Calculated properties

According to r2SCAN+rVV10, CrGa2S4 (P-1) has an elastic stiffness constant C24 of -6.1 GPa, an elastic stiffness constant C25 of -0.6 GPa, an elastic stiffness constant C26 of -0.2 GPa, an elastic stiffness constant C34 of -1.0 GPa, an elastic stiffness constant C35 of 0.2 GPa and an elastic stiffness constant C36 of 1.0 GPa. At the r2SCAN+rVV10 level, MnGdTlS3 (Cmcm) shows an electric field gradient (EFG) Vzz at thallium nuclei of 3.53 ×10²¹ V/m², an EFG asymmetry (Tl) of 0.37, an electric field gradient (EFG) Vzz at gadolinium nuclei of 8.97 ×10²¹ V/m², an EFG asymmetry (Gd) of 0.44, a magnitude of the Gd quadrupole coupling constant of 275 MHz and a highest pure quadrupole resonance frequency of gadolinium of 142 MHz.